Simulation summary

- BaSrZrS4 in No. 11: DFT-r2SCAN average distance from the Zr site to its 4 nearest neighbors 2.392 Å
- CsRbLi2ZrSe4 in P2: DFT-HSE06 average distance from the Zr site to its 4 nearest neighbors 2.511 Å
- La2Zr2O7 in C2/m: DFT-r2SCAN average distance from the Zr site to its 4 nearest neighbors 2.000 Å
- ZrSiC2 in No. 8: DFT-r2SCAN average distance from the Zr site to its 4 nearest neighbors 2.238 Å